Calculated properties

Calculations on tricarbonyl(trimethylenemethane)ruthenium adsorbed on a full inhibitor layer of (dimethylamino)trimethylsilane (bound by SiMe3(NMe2) → SiC3H9* + C2H6N*; 0.7 per nm²) on dehydrated amorphous SiO2 with 1.4 free OH groups per nm² and strained, exposed Si atoms (1.45 nm² cell, gas at 10 Pa) with transition-state theory on rev-vdW-DF2//r2SCAN+rVV10 (remark: not checked against measurements; one patch of a glass that a learned potential made; the slab has a lower form; with estimated vibrations) yield a log10 θeq of the intact molecule at 250 °C, neglecting reactions of -8.8.

With transition-state theory on ωB97M-V//r2SCAN+rVV10, we obtain for the reaction O-H* + RuO4 → O-RuO3(OH)* on hydroxylated (-111) surface of monoclinic HfO2 with terminal and bridging OH coverages of 2.3 and 2.3 nm⁻², respectively (1.31 nm² cell, gas at 10 Pa) (remark: r2SCAN+rVV10 missed its lab check on sticking probabilities; a lower path may exist; its electronic state is in doubt; other bonds change too; the adsorbed and transition states count from slightly different forms of the surface; the product can fall back, so it assumes a further step that takes 1 s; the reference surface relaxed to a lower form; the surface rearranged as it relaxed) a log10 of the site-normalized net reaction rate in s⁻¹ at 150 °C, with competing channels neglected of -7.1, a log10 of the site-normalized net reaction rate in s⁻¹ at 250 °C, with competing channels neglected of -8.3, a log10 of the site-normalized net reaction rate in s⁻¹ at 350 °C, with competing channels neglected of -9.2 and a log10 of the site-normalized net reaction rate in s⁻¹ at 450 °C, with competing channels neglected of -9.8.

Calculations on the reaction [C4H9S]* + GaMe3 → Me* + [C4H9S]GaMe2 (GaMe3 = trimethylgallium) at a full inhibitor layer of butanethiol (bound by BuSH → C4H9S* + ½ H2; 5.6 per nm²), less one molecule per cell, on bare TiN(100) (1.78 nm² cell) with rev-vdW-DF2//r2SCAN+rVV10 (remark: not checked against measurements; in the adsorbed product the ligand only bridges to the surface; the reference layer relaxed to a lower form) yield an E(adsorbed products) − E(separated reactants) of 0.41 eV.

With transition-state theory on optB88-vdW//r2SCAN+rVV10, we obtain for tetrakis(dimethylamido)hafnium adsorbed on a full inhibitor layer of benzenethiol (bound by PhSH → C6H5S* + ½ H2; 1.9 per nm²), less one molecule per cell, on bare Ru(0001) (1.57 nm² cell, gas at 10 Pa) (remark: not checked against measurements; the inhibitors move aside, over an unknown barrier; with estimated vibrations) a log10 θeq of the intact molecule at 250 °C, neglecting reactions of 0.0.

With transition-state theory on rev-vdW-DF2//r2SCAN+rVV10, we obtain for the reaction Al(iBu)3 → Al(iBu)2* + iBu* (Al(iBu)3 = triisobutylaluminium) at a full inhibitor layer of butanethiol (bound by BuSH → C4H9S* + ½ H2; 6.1 per nm²) on bare W(110) (1.48 nm² cell, gas at 10 Pa) (remark: not checked against measurements; from a constrained structure, not a true saddle; with estimated vibrations) a lg(k/s⁻¹) for the reaction starting from the adsorbed state, 250 °C of -99.2.

With transition-state theory on optB88-vdW//r2SCAN+rVV10, we obtain for the reaction RuO4 → RuO3* + O* at a full inhibitor layer of 1-octanethiol (bound by OctSH → C8H17S* + ½ H2; 6.1 per nm²), less one molecule per cell, on clean copper (111) surface (1.48 nm² cell, gas at 10 Pa) (remark: not checked against measurements; an unconfirmed saddle; its electronic state is in doubt; with estimated vibrations) an Arrhenius activation energy at 250 °C, relative to the adsorbed state of 0.77 eV, a lg(k/s⁻¹) for the reaction starting from the adsorbed state, 250 °C of 5.8, a log10 of the rate constant of the reverse reaction in s⁻¹ at 250 °C of 11.8 and a log10 of the site-normalized forward reaction rate in s⁻¹ at 250 °C, treating the reaction as irreversible of 4.2.